We ran r2SCAN+rVV10 on an α-In2Se3-type monolayer of Ga2Se3 at the transition state of uniform reversal with its dipole like the polar form's (the polar form is taken with its fourfold metal below and sixfold above, in an applied vertical field D/ε0, positive upward, atoms held fixed) (remark: not checked against measurements) and found that its energy relative to its polar form at -2 V/nm is 51.85 meV per 5-atom cell, its energy relative to its polar form at -1 V/nm is 47.00 meV per 5-atom cell, its energy relative to its polar form at -0.4 V/nm is 44.07 meV per 5-atom cell, its energy relative to its polar form at 0 V/nm is 42.11 meV per 5-atom cell, its energy relative to its polar form at 0.4 V/nm is 40.15 meV per 5-atom cell and its energy relative to its polar form at 1 V/nm is 37.19 meV per 5-atom cell.